Within PBEsol, trigonal Cu2Zn2Ge [No. 164] is found to have a heat of formation of 0.0 eV/atom.